Computed values

Hf2PtS3Se3 (P3m1, no. 156)
functional: r²SCAN+rVV10
elastic stiffness constant C13: 12.65 GPa
elastic stiffness constant C33: 35.79 GPa
elastic stiffness constant C44: 14.28 GPa
ν (Hill average): 0.211

MnMoN2 (P63/mmc, no. 194)
functional: optB88-vdW+SOC
remark: not the ground state
net spin moment: 1.23 μ_B/atom

alpha-GeTe (R3m), at 1 GPa
functional: PET-MAD-S 1.6 (machine-learned potential)
lattice thermal conductivity at room temperature, averaged over x, y and z: 5.265 W/m-K
κph(300 K) perpendicular to the c axis: 5.929 W/m-K
κL along the c axis at room temperature: 3.936 W/m-K
mean phonon thermal conductivity κph at room temperature, excluding phonon-isotope scattering: 5.474 W/m-K
lab value: GeTe (R3m) at ambient pressure: thermal conductivity = 4.4 W/(m K), thermal conductivity = 2.04 W/(m K) (lattice part)

Cd7S4Se3 (R3m, no. 160)
functional: PBEsol
volume per atom: 26.1 Å^3/atom

Cu2SbTe (Amm2, no. 38)
functional: rev-vdW-DF2
density of states within about 0.2 eV of the Fermi energy: 0.400 states/eV per atom
average Fermi velocity: 7.235 10⁵ m/s

BaAu2Sn2 (P21/m, no. 11)
functional: LDA
remark: doubtful
density of states within about 0.2 eV of the Fermi energy: 0.495 states/eV per atom

Bi3S3O2 (I4/mmm, no. 139), under uniaxial strain of +3% in the [100] direction
functional: PET-OMAD-S+D3(BJ) (machine-learned potential)
energy difference ΔE with respect to the unstrained lattice: 4.310 meV per atom
longitudinal stress in uniaxial tension (+) or compression (−): 2.379 GPa

LiCuS (F-43m, no. 216)
functional: SG4
remark: doubtful
total (electronic + ionic) dielectric constant: 11.2

SnB2TiS6 (R-3), +1% biaxial strain in the (0001) plane, other dimensions held
functional: PBEsol
remark: without LO-TO splitting
highest Γ-point phonon frequency: 801 cm-1

Sr2Mg2Au2SiGe3 (C2)
functional: r²SCAN+SOC
formation enthalpy: -0.58 eV atom⁻¹

MgSc2Pt2 (Immm, no. 71)
functional: r²SCAN
electron-phonon mass enhancement parameter λ: 0.518
electron MFP at room temperature: 4.038 nm

MgAg3 (Pmmm, no. 47)
functional: optB88-vdW
density of states within about 0.2 eV of the Fermi energy: 0.291 states/eV per atom
average Fermi velocity: 11.10 10⁵ m/s